[DFT-r2SCAN] Ag2BaCuO8V2 (space group P-1, triclinic), (010) slab, terminated by O over O, Ag and AgVO: occupied surface-state level above the bulk VBM = 0.24 eV, mean tensile surface stress (τ_11 + τ_22)/2 = 1.0 N/m